Task: estimate the r2SCAN result for MgSiAsP [Cc].
Answer: rms displacement along one axis at 298 K (Mg) 0.111 Å, rms displacement along one axis at 298 K (Si) 0.086 Å, rms displacement along one axis at 298 K (As) 0.092 Å and rms displacement along one axis at 298 K (P) 0.091 Å

Q: What does r2SCAN+U give for CdCo(AsO4)(OH) [Pnma]?
A: The rms displacement along one axis at 298 K (Cd) is 0.132 Å, the rms displacement along one axis at 298 K (Co) is 0.081 Å, the rms displacement along one axis at 298 K (H) is 0.143 Å, the rms displacement along one axis at 298 K (As) is 0.075 Å and the rms displacement along one axis at 298 K (O) is 0.107 Å.

Q: What does r2SCAN give for CuCo3Sn2S8 [Imm2]?
A: The rms displacement along one axis at 298 K (Cu) is 0.104 Å, the rms displacement along one axis at 298 K (Co) is 0.075 Å, the rms displacement along one axis at 298 K (Sn) is 0.079 Å and the rms displacement along one axis at 298 K (S) is 0.077 Å.

Q: What does r2SCAN give for Bi4Ta2O11 [P-1]?
A: The rms displacement along one axis at 298 K (Bi) is 0.088 Å, the rms displacement along one axis at 298 K (Ta) is 0.069 Å and the rms displacement along one axis at 298 K (O) is 0.101 Å.

Task: estimate the r2SCAN result for HfAuAl [F-43m].
Answer: rms displacement along one axis at 298 K (Hf) 0.065 Å, rms displacement along one axis at 298 K (Au) 0.067 Å and rms displacement along one axis at 298 K (Al) 0.076 Å

Q: What does r2SCAN give for CaNbO3 [Pnma]?
A: The rms displacement along one axis at 298 K (Ca) is 0.090 Å, the rms displacement along one axis at 298 K (Nb) is 0.054 Å and the rms displacement along one axis at 298 K (O) is 0.081 Å.

Q: What does r2SCAN give for LaIr2B2 [Fddd]?
A: The rms displacement along one axis at 298 K (La) is 0.086 Å, the rms displacement along one axis at 298 K (Ir) is 0.062 Å and the rms displacement along one axis at 298 K (B) is 0.083 Å.

Task: estimate the r2SCAN result for KCo2Se2 [I4/mmm].
Answer: rms displacement along one axis at 298 K (K) 0.144 Å, rms displacement along one axis at 298 K (Co) 0.105 Å and rms displacement along one axis at 298 K (Se) 0.101 Å